With r2SCAN+U, we obtain for Co2Fe3P6TeO24 in P1, No. 1 a band gap pressure coefficient of 37.9 meV/GPa, a computed volumetric deformation potential of the energy gap of -4.33 eV, a logarithmic volume derivative of the magnetic moment of -0.01 and a modulus of hydrostatic compression of 114 GPa.